Calculated properties

The reaction H* + H* → H2(g) (recombinative desorption) at neighbouring atoms of two dimers in one row (Si-H and Si-H) on otherwise clean Si0.75Ge0.25(001)-(2×1) coherently strained to Si (−1.0% strain) (2.36 nm² slab cell) was studied in rev-vdW-DF2//r2SCAN+rVV10 (remark: r2SCAN+rVV10 missed its lab check on barriers; one random arrangement of the alloy), where its Ea equals 1.75 eV and its reverse reaction barrier relative to the adsorbed product state equals 0.30 eV.

The reaction HfCp(OMe)3 → Hf(C5H5)(OMe)2* + OMe* (HfCp(OMe)3 = (cyclopentadienyl)trimethoxohafnium) on amorphous Al2O3 with 7.2 OH per nm² (1.11 nm² cell) was studied in ωB97M-V//r2SCAN+rVV10 (remark: r2SCAN+rVV10 missed its lab check on barriers; a lower path may exist; crowded by its periodic images; one patch of a glass that a learned potential made; the slab has a lower form), where its activation energy from the adsorbed state equals 0.36 eV and its ΔE‡ relative to the separated reactants equals -1.75 eV.